Calculated properties

tetragonal RbK3S2 [P-4m2, #115], with the lattice vectors of CsK3S2
functional: PBEsol
remark: without LO-TO splitting
highest Γ-point phonon frequency: 176 cm-1

w-aluminium nitride, uniaxial [0001] strain of +1%, laterally clamped
functional: HSE06+BSE
BSE refractive index at 589 nm: 2.215
observed: unstrained AlN (wurtzite, P63mc): refractive index = 2.2 (300 K)

tetragonal Ta3Tl [P4/mmm, #123]
functional: WC
DOS within ~0.2 eV of EF: 0.530 states/eV per atom
Fermi velocity averaged over the Fermi surface: 3.760 10⁵ m/s

rhombohedral BaSr2Al3Sn3H3 [R3, #146]
functional: MACE-MPA-0 (machine-learned potential)
elastic stiffness constant C44: 32.12 GPa
ν (Hill average): 0.239
polycrystalline longitudinal sound velocity: 4.119 km/s
speed of sound (shear waves, polycrystal): 2.411 km/s
Debye temperature (elastic): 280.1 K

TaNi2Sn [Fm-3m]
functional: PET-OMat-S (machine-learned potential)
formation energy: -0.19 eV per atom

monoclinic Cd3SSeTe [Cm, #8]
functional: Stillinger-Weber (force field)
lowest q = 0 optical phonon frequency ν_opt (minus sign if imaginary): 77.50 cm-1

trigonal Pb4CdSnTe6 [P-3m1, #164]
functional: r2SCAN
remark: doubtful
electron band mass: 0.13 m_0

SrCuO6I [P312], +1.5% uniaxial strain along [1-100]
functional: PBEsol
remark: doubtful: two programs disagree under PBEsol
net spin moment: 0.22 Bohr magnetons per atom

cadmium tin diphosphide chalcopyrite, applied [001]–[100] shear of +6.75%
functional: r2SCAN
remark: without LO-TO splitting
highest Γ-point phonon frequency: 347 cm-1

tetragonal diplatinum silicide [I4/mmm, #139]
functional: r2SCAN
remark: without LO-TO splitting
highest Γ-point phonon frequency: 333 cm-1

AgNO3 [R3c]
functional: HSE06+BSE
binding energy Eb of the lowest-energy direct exciton: 1.086 eV
lowest dipole-allowed exciton energy: 2.629 eV

orthorhombic Zr3NiO [Cmcm, #63], (010) plane strained biaxially by +1.5%
functional: r2SCAN
lowest q = 0 optical phonon frequency ν_opt (minus sign if imaginary): 90.01 cm-1

cubic HfTi3P4 [Pm-3m, #221]
functional: PBEsol
cell volume per atom: 15.7 Å3/atom

1T-vanadium(IV) selenide, uniaxially strained by +1% along [0001]
functional: r2SCAN+D3(BJ)
mean transverse strain ε_trans: -0.103 %

tetragonal In5PAs4 [I-4m2, #119], (001) plane strained biaxially by -1.2%
functional: TPSSh
remark: doubtful: the k-mesh, or the interpolation on it, may be too coarse
theoretical VBM–CBM gap: 0.45 eV

Ta3Pt [Pm-3n]
functional: r2SCAN
remark: without LO-TO splitting
highest Γ-point phonon frequency: 248 cm-1